First-principles data

Ti2Ni4CdGa in P4/mmm, Ge_Ga, 1/4 substitution
functional: SG4
D(E) averaged from about 0.4 eV below to about 0.4 eV above EF: 1.039 states/eV per atom

TiNbGe in P4/nmm, Mn_Ti, 1/8 substitution
functional: DFT (r2SCAN)
D(E) averaged from about 0.4 eV below to about 0.4 eV above EF: 0.632 states/eV per atom

Au2Ag4InSn3 in Amm2
functional: DFT-PBEsol
D(E) averaged from about 0.4 eV below to about 0.4 eV above EF: 0.359 states/eV per atom
Γ-point frequency of the computational cell's topmost phonon branch: 153.2 cm^-1

Pd12AuIn3 in P4/mmm
functional: BEEF-vdW
D(E) averaged from about 0.4 eV below to about 0.4 eV above EF: 0.790 states/eV per atom

FeAlSi in I4mm
functional: HISS
D(E) averaged from about 0.4 eV below to about 0.4 eV above EF: 0.109 states/eV per atom
spin polarization near EF: 95.80 %
largest local magnetic moment (spin contribution): 1.557 μ_B

MgZrPd2 in P4/mmm, Pd_Mg^{0}, 32 atoms per supercell
functional: DFT-PBEsol
D(E) averaged from about 0.4 eV below to about 0.4 eV above EF: 0.732 states/eV per atom

Y8GaP3Se4 in R-3m, Te substituting for Se (site 2 of 2), 1 in 8
functional: DFT (LDA)
D(E) averaged from about 0.4 eV below to about 0.4 eV above EF: 0.312 states/eV per atom

LaAu4AgGa2 in R-3m, Li_Ag, 1/4 substitution
functional: TM
remark: doubtful
D(E) averaged from about 0.4 eV below to about 0.4 eV above EF: 0.368 states/eV per atom

Pd2InO4 in I41/a, H_i^{0}, 28 atoms per supercell
functional: hybrid DFT (HSE06)
D(E) averaged from about 0.4 eV below to about 0.4 eV above EF: 0.135 states/eV per atom

YSc2Ti3Pt3 in Amm2
functional: DFT-PBEsol
D(E) averaged from about 0.4 eV below to about 0.4 eV above EF: 1.000 states/eV per atom
ΔE_mix vs. P-62m ScTiPt and P-62m YTiPt: 4.384 meV per atom

HfNiZn11 in P-1, C_i^{0}, 26 atoms per supercell
functional: r2SCAN+rVV10
D(E) averaged from about 0.4 eV below to about 0.4 eV above EF: 0.260 states/eV per atom

Cu3Au-type TiPt3
functional: DFT (r2SCAN)
D(E) averaged from about 0.4 eV below to about 0.4 eV above EF: 0.656 states/eV per atom

MgRh2PdB in P4/mmm, V_B^{0}, 30 atoms per supercell
functional: BEEF-vdW
D(E) averaged from about 0.4 eV below to about 0.4 eV above EF: 0.888 states/eV per atom

V5InBC in Imm2
functional: DFT (r2SCAN)
D(E) averaged from about 0.4 eV below to about 0.4 eV above EF: 0.544 states/eV per atom
G_Hill: 85.45 GPa
Young's modulus (Voigt–Reuss–Hill average): 223.7 GPa
ΔE_mix vs. Immm V5InC2 and Immm V5InB2: -7.603 meV per atom
νH: 0.309
polycrystalline longitudinal elastic wave velocity vl: 6.862 km s⁻¹

MgPtCu4 in F-43m, V_Pt^{0}, 24 atoms per supercell
functional: BEEF-vdW
D(E) averaged from about 0.4 eV below to about 0.4 eV above EF: 0.362 states/eV per atom

MgYRh in Pnma, Ag_Mg, 1/8 substitution
functional: hybrid DFT (HSE06)
D(E) averaged from about 0.4 eV below to about 0.4 eV above EF: 0.408 states/eV per atom

Sr3Ni3Ga4 in R3m
functional: DFT (r2SCAN)
remark: doubtful: the average over energy may be far from the value at the Fermi level itself, and can even change the other way
D(E) averaged from about 0.4 eV below to about 0.4 eV above EF: 0.456 states/eV per atom

Ta7NbN8 in P-6m2
functional: DFT (r2SCAN)
D(E) averaged from about 0.4 eV below to about 0.4 eV above EF: 0.160 states/eV per atom
ΔE_mix vs. P63/mmc NbN and P63/mmc TaN: -1.993 meV per atom

Ba2SrPd4Bi3 in C222, Sn substituting for Bi (5-fold site), 1 in 9
functional: rev-vdW-DF2
D(E) averaged from about 0.4 eV below to about 0.4 eV above EF: 0.495 states/eV per atom

Fe3PdNi6 in P21/m
functional: hybrid DFT (HSE06)
D(E) averaged from about 0.4 eV below to about 0.4 eV above EF: 0.281 states/eV per atom
spin polarization near EF: -23.78 %
largest local magnetic moment (spin contribution): 3.376 μ_B

HfZrTaWSi2 in Pmn21
functional: BLYP
D(E) averaged from about 0.4 eV below to about 0.4 eV above EF: 0.304 states/eV per atom

ScIn5Sb2Te4 in P1
functional: DFT-PBEsol
D(E) averaged from about 0.4 eV below to about 0.4 eV above EF: 0.412 states/eV per atom
ΔE_mix vs. C2/c Sc3SbTe2 and C2/c In3SbTe2: 30.84 meV per atom

CaHf4S8 in R-3m, Mo_Hf (site 1 of 2), 1/8 substitution
functional: DFT-PBEsol
remark: doubtful
D(E) averaged from about 0.4 eV below to about 0.4 eV above EF: 0.328 states/eV per atom
net magnetic moment of the simulation cell (spin only): 0.761 μ_B
largest local magnetic moment (spin contribution): 0.563 μ_B

Ta2Pd9Au in P4/mmm, Au_Ta^{0}, 24 atoms per supercell
functional: DFT (r2SCAN)
D(E) averaged from about 0.4 eV below to about 0.4 eV above EF: 0.593 states/eV per atom

CdPd3O4 in Pm-3n, V_Cd^{0}, 32 atoms per supercell
functional: DFT (r2SCAN)
D(E) averaged from about 0.4 eV below to about 0.4 eV above EF: 0.263 states/eV per atom

LaAu2Zn2 in I4/mmm
functional: hybrid DFT (HSE06)
D(E) averaged from about 0.4 eV below to about 0.4 eV above EF: 0.454 states/eV per atom

TiNi4P2 in P42/mnm
functional: DFT-PBEsol
D(E) averaged from about 0.4 eV below to about 0.4 eV above EF: 0.754 states/eV per atom

Ru3CoNiAl5 in P4mm
functional: r2SCAN+rVV10
D(E) averaged from about 0.4 eV below to about 0.4 eV above EF: 0.527 states/eV per atom

A15 V3Si in Pm-3n, Cr substituting for Si, 1 in 8
functional: DFT-PBEsol
D(E) averaged from about 0.4 eV below to about 0.4 eV above EF: 1.145 states/eV per atom

Mo12PtGe3 in Pmmm
functional: r2SCAN+SOC
D(E) averaged from about 0.4 eV below to about 0.4 eV above EF: 0.506 states/eV per atom

Mn2Co4AlGe in R-3m, Cd_Mn, 1/8 substitution
functional: DFT (r2SCAN)
D(E) averaged from about 0.4 eV below to about 0.4 eV above EF: 0.529 states/eV per atom
spin polarization near EF: 10.44 %
net magnetic moment of the simulation cell (spin only): 36.94 μ_B
largest local magnetic moment (spin contribution): 3.238 μ_B

Hf6NbC7 in R-3m, N_i^{0}, 42 atoms per supercell
functional: DFT-PBEsol
D(E) averaged from about 0.4 eV below to about 0.4 eV above EF: 0.235 states/eV per atom